First-principles data

1. AlIn2AsSb2 (P3m1), Cd_Al, 1-in-4 replacement: r2SCAN substitution energy 0.24 eV
2. Mo2W2S5Se3 (P3m1), Sb_S (site 4 of 5), 1-in-15 replacement: SevenNet-l3i5+D3(BJ) (machine-learned potential) substitution energy 2.22 eV
3. bcc elemental potassium, Sr_K, 1-in-32 replacement: PBE+D3(BJ) (remark: doubtful: it includes the strain energy of another functional's geometry) substitution energy 0.42 eV
4. gamma-Ge3N4 (Fd-3m), In substituting for Ge (4-fold site), 1 in 12: PBEsol substitution energy 2.11 eV
5. magnesium metasilicate (C2/m), Al_Mg, 1-in-6 replacement: PBE+D3 (remark: doubtful: it includes the strain energy of another functional's geometry) substitution energy 2.26 eV
6. Mo2SeTe3 (P3m1), Cl_Te (site 3 of 3), 1-in-12 replacement: rev-vdW-DF2 (remark: doubtful) substitution energy -0.29 eV
7. NbZrBa2O6 (Fm-3m), Sb_Nb, 1-in-4 replacement: PW91 (remark: doubtful: it includes the strain energy of another functional's geometry) substitution energy 5.06 eV
8. AlW2Si3 (P4mm), Sn_Si (next to 4 Al, 1 Si and 5 W), 1-in-12 replacement: PBE substitution energy 1.67 eV
9. nickel disilicide (Fm-3m), Ge_Si, 1-in-16 replacement: PET-MAD-S 1.6 (machine-learned potential) substitution energy 0.53 eV
10. GaInCdSe4 (I-4), Pb_Ga, 1-in-5 replacement: AM05 (remark: doubtful: it includes the strain energy of another functional's geometry) substitution energy 1.45 eV
11. SnAl3Y2Si (Cm), In_Sn, 1-in-4 replacement: PBE (remark: doubtful: it includes the strain energy of another functional's geometry) substitution energy 0.25 eV
12. Mo2S2SeTe (P3m1), Bi substituting for S (site 2 of 2), 1 in 8: vdW-DF-C09 (remark: doubtful: it includes the strain energy of another functional's geometry) substitution energy 2.51 eV
13. cubic disilver oxide, N_O, 1-in-8 replacement: PBE+D3 (remark: doubtful: it includes the strain energy of another functional's geometry) substitution energy 2.70 eV
14. titanium monosilicide (Cmmm), As_Si, doped at 1 in 16, biaxially strained by +0.8% in the (010) plane: PBE (remark: doubtful: it includes the strain energy of another functional's geometry) substitution energy 0.08 eV
15. trisodium antimonate (P-43n), P_Sb, 1-in-4 replacement: r2SCAN (remark: doubtful) substitution energy -4.79 eV
16. ScAgP2S6 (P-31c), Hf substituting for Sc, 1 in 4: r2SCAN+D3(BJ) substitution energy 1.86 eV